Within DFT (PBEsol), a neutral vacant N site (Va_N) (site 3 of 3) in Ti2W3N5 in P-6m2 (40-atom cell) is found to have a N(E) within ~0.4 eV of E_F of 0.361 states/eV per atom.
Within r2SCAN+D3(BJ)-ATM, Se incorporated on the O sublattice (Se_O) (site 3 of 3) in brownmillerite-type Ca2Al2O5 (1 in 20) is found to have a theoretical largest energy gap near the Fermi level of 4.320 eV and a theoretical HOMO-LUMO gap of 4.320 eV.
Lu incorporated on the W sublattice (Lu_W) (6-fold site) in alpha-La2W2O9 (1 in 4) was studied in r2SCAN+rVV10, where its total magnetic moment per cell equals 3 Bohr magnetons and its maximum site-projected spin moment equals 0.776 Bohr magnetons.
Si substituting for O (next to 1 Mg and 2 Mo) in wolframite-type MgMoO4 in P2/c (1 in 16) was studied in HSE06 hybrid DFT (remark: doubtful: two programs disagree under PBEsol), where its substitutional energy equals 3.3 eV.
Within r2SCAN meta-GGA, Sc3Pd2Ga4 in P-6 (remark: doubtful) is found to have a lattice constant a of 7.164 Å and a c of 3.510 Å.
N incorporated on the O sublattice (N_O) in CuSO4 in P-42c (1 in 16) was studied in vdW-DF (remark: doubtful: it includes the strain energy of another functional's geometry), where its substitutional energy equals 3.0 eV.
The (11-20) surface of AuCu5Sn6 in R-3 (7.2 Å film) was studied in vdW-DF-cx, where its E_vac − E_F equals 4.2 eV.
CaYPS in R3m was studied in r2SCAN meta-GGA, where its G_H equals 50.15 GPa, its Hill Young's modulus E_H equals 121.6 GPa, its elastic stiffness coefficient c11 equals 138.7 GPa, its elastic stiffness coefficient c12 equals 35.80 GPa, its elastic stiffness coefficient c13 equals 40.57 GPa and its elastic stiffness coefficient c33 equals 123.6 GPa.
As incorporated on the Au sublattice (As_Au) in A15 V3Au (1 in 8) was studied in r2SCAN meta-GGA, where its substitutional energy equals -2.0 eV.
A neutral vacant Co site (Va_Co) (next to 12 Co) in IrCo7 in Fm-3m (32-atom cell) was studied in HISS, where its N(E) within ~0.4 eV of E_F equals 0.245 states/eV per atom, its spin polarisation of the electronic states near the Fermi level equals -34.02 % and its maximum site-projected spin moment equals 2.197 Bohr magnetons.
A neutral vacant La site (Va_La) in La2Ni3P4 in P-4m2 (36-atom cell) was studied in r2SCAN meta-GGA, where its N(E) within ~0.4 eV of E_F equals 0.474 states/eV per atom.
Ba2PtInO6 in Fm-3m was studied in HSEsol, where its N(E) within ~0.4 eV of E_F equals 0.521 states/eV per atom.